Computed values

* bare W(110), H2O adsorbed on a full inhibitor layer of (diethylamino)trimethylsilane (bound by SiMe3(NEt2) → SiC7H18N* + ½ H2; 2.0 per nm²), 1.48 nm² cell, gas at 10 Pa: transition-state theory on r²SCAN+rVV10 (remark: this method missed its lab check on layers' densities and losses) log10 of the equilibrium fractional coverage by the intact molecule at 250 °C, ignoring reactions -8.7
* amorphous SiO2 with 4.1 OH per nm², reaction O-H* + AlH3(NMe3) → O-AlH2(NMe3)* + H2 (AlH3(NMe3) = trihydrido(trimethylamine)aluminium), 1.45 nm² cell, gas at 10 Pa: transition-state theory on optB88-vdW//r²SCAN+rVV10 (remark: not checked against measurements; one patch of a glass that a learned potential made; the slab has a lower form) Arrhenius activation energy for desorption of the gaseous product at 250 °C 0.01 eV, log10 k_des (k_des in s⁻¹) for the gaseous product at 250 °C 12.4
* clean TiN (100) facet, reaction SiMe2(C2H4CF3)(NMe2) → C7H15F3NSi* + H* (by C-H scission, with the H going to the surface's N; SiMe2(C2H4CF3)(NMe2) = (dimethylamino)dimethyl(3,3,3-trifluoropropyl)silane), slab cell with a surface area of 1.16 nm²: r²SCAN+rVV10 (remark: this method missed its lab check on barriers; crowded by its periodic images) activation energy from the adsorbed state 1.05 eV, apparent barrier (transition state vs. separated reactants) -0.36 eV
* amorphous HfO2 with 6.7 OH per nm², (cyclopentadienyl)tris(dimethylamido)zirconium adsorbed on a full inhibitor layer of (dimethylamino)trimethylsilane (bound by SiMe3(NMe2) + H* → SiC3H9* + C2H7N; 2.5 per nm²), 1.19 nm² cell: r²SCAN+rVV10 (remark: not checked against measurements; one patch of a glass that a learned potential made) ΔE_ads for the molecularly adsorbed state (negative = stable) -0.78 eV
* clean Cu(111), reaction C5H9O2* → C5H9O* + O* at a full inhibitor layer of pivalic acid (bound by tBuCOOH → C5H9O2* + ½ H2; 3.4 per nm²), slab cell with a surface area of 1.48 nm²: RPBE//r²SCAN+rVV10 (remark: r2SCAN+rVV10 missed its lab check on layers' densities and losses; other bonds change too; the products may lie far above their lowest places) reaction energy before product desorption 2.17 eV
* bare Ru(0001), reaction [C6H5O]* + Hf(NMe2)4 → NMe2* + [C6H5O]Hf(NMe2)3* (Hf(NMe2)4 = tetrakis(dimethylamido)hafnium) at a full inhibitor layer of phenol (bound by phenol → C6H5O* + ½ H2; 2.5 per nm²), less one molecule per cell,, 1.57 nm² cell, gas at 10 Pa: transition-state theory on r²SCAN+rVV10 (remark: not checked against measurements; an unconfirmed saddle; with estimated vibrations) log10(A / s⁻¹) for the reaction from the adsorbed state at 250 °C 8.6, log10 of the first-order rate constant for reaction of the adsorbed species, in s⁻¹, at 250 °C 2.3